{"formula": "gaseous Mn(SiH3)(CO)5", "case": "name: pentacarbonyl(silyl)manganese", "xc": "B2GP-PLYP-D3(BJ)//ωB97X-D3(BJ)", "remark": "not checked against measurements", "adiabatic electron affinity Eea [eV]": 1.02, "anion vertical detachment energy [eV]": 2.72}